Simulation summary

Calculations on TiTaWMo (space group Cmm2, No. 35) (-1.6% biaxial strain in the (010) plane) with DFT-LDA yield a lattice parameter a of 3.116 Å, a lattice parameter b of 4.604 Å, a cell parameter along the c axis of 8.621 Å, a density of 13.66 g/cm³, a mean nearest-neighbour (NN) spacing of 2.629 Å and a shortest Ta–X distance (X in the first shell) of 2.682 Å.